Simulation summary

## RuRhCoAl3 (P3m1)
MACE-MPA-0 (machine-learned potential) results
E_form: -0.79 eV atom⁻¹

## V4Co4SiGe3 (P-43m)
WC results
remark: doubtful: it includes the strain energy of another functional's geometry
E_form: -0.49 eV atom⁻¹

## BiSb3S8 (Cm)
rev-vdW-DF2 results
E_form: -0.36 eV atom⁻¹

## La3MnGaS7 (P63)
GGA-PBEsol results
remark: not the ground state
E_form: -1.67 eV atom⁻¹

## CdSn5Te6 (C2/m)
DFT-LDA results
remark: doubtful: it includes the strain energy of another functional's geometry
E_form: -0.24 eV atom⁻¹

## Ta2Te3 (C2/m)
r2SCAN+D3(BJ) results
E_form: -0.41 eV atom⁻¹

## scheelite lutetium orthoniobate
r²SCAN results
E_form: -3.43 eV atom⁻¹

## orthorhombic perovskite caesium lead chloride
TM results
remark: doubtful: it includes the strain energy of another functional's geometry
E_form: -1.64 eV atom⁻¹

## Ta3W5 (R32)
HSE results
remark: doubtful: it includes the strain energy of another functional's geometry
E_form: 0.04 eV atom⁻¹

## MoIr3 (P63/mmc)
revTPSS results
remark: doubtful: it includes the strain energy of another functional's geometry
E_form: -0.34 eV atom⁻¹

## Ca2CdAs2 (Cmc21)
DFT-LDA results
remark: doubtful: it includes the strain energy of another functional's geometry
E_form: -0.99 eV atom⁻¹

## Zr3TiTa2Ge4 (Amm2)
MS2 results
remark: doubtful: it includes the strain energy of another functional's geometry
E_form: -0.77 eV atom⁻¹